Computed values

PET-OMat-S (machine-learned potential) run on AlGa3N3Sb in Cm, (001)-plane biaxial strain: +2.4% finished: lowest zone-centre optic mode frequency (negative when imaginary) = 103.5 cm⁻¹
DFT-PBEsol run on ordered CaHf0.5Zr0.5Sb0.5P1.5 in Pm, at 4 GPa finished: D(E) averaged from about 0.2 eV below to about 0.2 eV above EF = 0.200 states/eV per atom